Calculated properties

Task: estimate the LC-ωPBE-D3(BJ)/SMD//B3LYP-D4 result for the splitting of the Si–O linkage of Si(NH2)(OH)2-OSiH3 (a molecular model of silicon oxynitride) by the H2PO4⁻ anion in aqueous media (3 further explicit waters, etchant at 1 mol/L, associative path) (remark: this method missed its lab check; the change with temperature is unreliable; probably overstates the barrier, as another protonated group would leave first).
Answer: log10 of the reaction rate per bond in 1/s from the Eyring equation at 80 °C with 1 M etchant 1.8 and log10 of the reaction rate per bond in 1/s from the Eyring equation at 160 °C with 1 M etchant 3.7